Q: What does DD-PBE0 on HSE06 geometries give for W replacing Hf in ferroelectric orthorhombic hafnium(IV) oxide (charge 0, spin 1, about C1 symmetry, nucleus: Hf with 7 O at 2.04 to 2.24 Å, 3.43 Å from the atom with the most spin) (remark: hardly checked against measurements for such a metal; the electron may be partly the host's own; the isotropic part lacks core polarization)?
A: The isotropic hyperfine coupling constant of ¹⁷⁷Hf is 10.9 MHz and the ¹⁷⁷Hf anisotropic hyperfine parameter b (A∥ = a + 2b) is 0.28 MHz.